DFT-r2SCAN run on HfSn3O8 [Cmmm], at 3 GPa finished: hole effective mass (harmonic mean over directions) = 0.980 m_e
PBE0@PBE run on SnGeSSe [Pm] finished: theoretical smallest direct gap = 1.865 eV